First-principles data

tetragonal SrMgGa3 in I-4m2 by DFT-PBEsol => density of states within about 0.2 eV of the Fermi level 0.265 states/eV per atom, shear modulus (Hill average) 37.82 GPa, Young's modulus (Hill average) 90.77 GPa, elastic constant C11 87.04 GPa, elastic constant C12 35.94 GPa, elastic constant C13 26.07 GPa